Calculated properties

Ca₈Mg₂In (space group Imm2) by HSE03 => average DOS within approximately ±0.4 eV of the Fermi level 0.735 states/eV per atom
Ga₃PAs₂ (space group C222₁), neutral point defect As_P, pure-element reservoirs, 24-atom supercell by MACE-MPA-0+D3(BJ) (machine-learned potential) => ΔEf 0.26 eV
Hf₄NbS₁₀ (space group C2/m), freestanding sheet, 2-layer by r2SCAN+D3(BJ) => energy of cleavage 0.38 J m-2
Tl₂Cu₂GeTe₄ (space group Fmm2), neutral point defect Va_Te (site 2 of 2), pure-element reservoirs, 36-atom supercell by r2SCAN+SOC (remark: doubtful: it includes the strain energy of another functional's geometry) => ΔEf 1.39 eV
NaAgF₆ (space group R3̄), point defect K_Na, 1 of 4 replaced by WC (remark: doubtful: it includes the strain energy of another functional's geometry) => ΔE_sub -0.40 eV
Mg₂GaAl₂ (space group P2/m) by vdW-DF (remark: doubtful: it includes the strain energy of another functional's geometry) => E_form -0.02 eV per atom
NbVFe₂ (space group P4/mmm), point defect Ti_V, 1 of 8 replaced by DFT-r2SCAN (remark: doubtful) => a-axis length 2.978 angstrom, lattice constant c 6.200 angstrom, mean dopant-site bond length (CN = 8) 2.570 angstrom, change in average atomic volume 0.520 %
Al₅P₂Sb₃(112̄0) (space group R3m), 6.2 Å thick layer by DFT-r2SCAN => surface energy 0.70 J m-2